formula; symmetry; system; method; remark; magnetic moment [μB/atom]
orthorhombic RuFeSi; Cmcm, No. 63; -; DFT (PBEsol); -; 0.7
ScHfCo2; P4/mmm; -; DFT-LDA; -; 0.0
TiCrN; P4/nmm; (100) surface, 4.4 Å film; r2SCAN meta-GGA; doubtful; 0.5
(010) M'-type dysprosium tantalate surface; -; 10.9 Å film; HSE06 hybrid DFT; not the ground state; 0.8
(112̄0) rhombohedral PdNiF₂ surface; R3̄m, No. 166; 4.3 Å film; DFT (PBEsol); doubtful; 0.5
CoIrAl2O8; Immm; -; r2SCAN meta-GGA; -; 0.2
tetragonal praseodymium(III) arsenate (PrAsO₄); I4₁/a, No. 88; -; HSEsol; -; 0.3
NpPt; Cmcm; (010) surface, 5.1 Å film; PBEsol+SOC; doubtful: differences from other cells or methods may come from unequal k-meshes, smearings or other settings; 1.8
(010) orthorhombic LiNd₂O₃H surface; Immm, No. 71; 7.3 Å film; r2SCAN meta-GGA; -; 0.9
tetragonal Sc₄Mn₄Pb₃Si; I4mm, No. 107; -; DFT (PBEsol); -; 0.8
tetragonal Cs₂IrCl₄Br₂; I4/mmm, No. 139; -; SCAN+rVV10; -; 0.1
tetragonal ScMn₂Al₄; I4/mmm, No. 139; -; HSE06 hybrid DFT; -; 0.8